Formula & Theory & Remark & Result \\
\hline
YScO$_3$(100) [Pnma]/CaHCl(001) [P4/nmm] & r2SCAN+rVV10 & - & work of separation W$_{sep}$ 0.35 J/m2; shortest film–substrate distance 2.57 Å; interface dipole potential -0.22 eV \\
Pm-3n Mo3Si(111) on P63/mmc Mg(0001) & r2SCAN+rVV10 & - & work of separation W$_{sep}$ 2.60 J/m2; shortest film–substrate distance 2.72 Å; junction contact potential 0.21 eV \\
PbS(100) [Fm$\bar{3}$m]/SrZrO$_3$(100) [Pm$\bar{3}$m] & r2SCAN+rVV10 & - & work of separation W$_{sep}$ 1.25 J/m2; shortest film–substrate distance 2.71 Å; interface dipole potential 0.58 eV \\
TaSi$_2$(10$\bar{1}$0) [P6$_4$22]/In$_2$Ge$_2$O$_7$(010) [C2/m] & r2SCAN+rVV10 & this method failed a lab check: work of separation & work of separation W$_{sep}$ 2.43 J/m2 \\